Calculated properties

## reaction Mo(PhEt)2* → Mo(cyclo[C(CHCH3)CHCHCHCHCH])(PhEt)* + H* on Mo(110) precovered with 4.6 H per nm², 1.75 nm² cell, PhEt: ethylbenzene
RPBE//rev-vdW-DF2 results
remark: any barrier to entering the layer is left out
E_TS relative to the gas-phase reactant: 0.81 eV